{"formula": "Nb", "sg": "Fddd", "case": "+0.75% biaxial strain in the (010) plane", "xc": "GFN1-xTB (tight binding)", "remark": "doubtful: it relaxed to a cell whose proportions differ from the given one's by over 8%; without LO-TO splitting", "top optical phonon [cm⁻¹]": 134}
{"formula": "YGaN2 (yttrium gallium nitride)", "sg": "P-4m2", "case": "+1% strain applied along the [100] axis", "xc": "PBEsol", "energy relative to the unstrained cell [meV/atom]": 0.548, "uniaxial stress, positive in tension [GPa]": 1.325}
{"formula": "Ba2Sr2InGa3Al4", "sg": "I4mm", "case": "shear strain of +4.5% between the [110] and [001] directions", "xc": "r2SCAN+D4", "density of states within about 0.4 eV of the Fermi level [states/eV per atom]": 0.288, "energy relative to the unstrained cell [meV/atom]": 4.473, "shear stress [GPa]": 1.167}
{"formula": "Cs2PdSe2 (cesium palladium selenide)", "sg": "Immm", "xc": "PBEsol", "remark": "doubtful", "static permittivity": 10}
{"formula": "CaNi2Zn2", "sg": "I4/mmm", "xc": "HSE06", "calculated band gap [eV]": 0.0}
{"formula": "CuAgGa2Br8 (copper silver gallium bromide)", "sg": "C2", "case": "at a pressure of 1.5 GPa", "xc": "HSE06", "calculated smallest direct gap [eV]": 3.464}
{"formula": "LiAgPb2Br6 (lithium silver lead bromide)", "sg": "R3", "xc": "r2SCAN", "remark": "doubtful", "hole mass (harmonic mean over directions) [m_e]": 2.773}
{"formula": "VTaP2", "sg": "Imm2", "xc": "r2SCAN", "volume [Å³ per atom]": 15}
{"formula": "AlSbO4", "sg": "P2_1", "xc": "HSE06", "mean distance from the Sb site to its 4 nearest neighbours [Å]": 1.846}
{"formula": "Pt3GeSi2", "sg": "Cm", "xc": "PBEsol", "remark": "doubtful: it relaxed to a cell whose proportions differ from the given one's by over 8%", "energy of formation [eV per atom]": -0.4}
{"formula": "Y2SiSe", "sg": "I4_1/amd", "xc": "WC", "density of states within about 0.2 eV of the Fermi level [states/eV per atom]": 0.205}
{"formula": "NbTe2Br2", "sg": "P-1", "xc": "rev-vdW-DF2", "mean electron mass [electron masses]": 0.79}
{"formula": "InGa2N2As", "sg": "P3m1", "case": "at 5 GPa", "xc": "vdW-DF-cx", "density of states within about 0.2 eV of the Fermi level [states/eV per atom]": 0.100}
{"formula": "Al-Ru-Ga compound AlRuGa", "sg": "Cmcm", "xc": "LDA", "calculated band gap [eV]": 0.0}
{"formula": "Zr-Mo-Ru compound Zr2MoRu", "sg": "Fm-3m", "xc": "PBEsol", "calculated band gap [eV]": 0.0}
{"formula": "Cd2HgZn3Te6", "sg": "P3m1", "xc": "MACE-MPA-0 (machine-learned potential)", "lowest optical phonon at the zone centre (negative if imaginary) [cm⁻¹]": 18.64}